{"compound": "ScAl5As5Se", "space_group": "P1, No. 1", "method": "vdW-DF3-opt2", "DOS near EF (about ±0.4 eV) [states/eV per atom]": 0.208}
{"compound": "Pb4Cd2Te5Se", "space_group": "C2/m, No. 12", "system": "-2% biaxial strain in the (001) plane", "method": "DFT-r2SCAN", "lattice constant a [Å]": 7.677, "lattice parameter b [Å]": 13.07, "cell length c [Å]": 7.953, "crystal density [g/cc]": 7.854, "average nearest-neighbour interatomic distance [Å]": 3.023, "shortest Pb–neighbor distance in the first coordination shell [Å]": 3.020}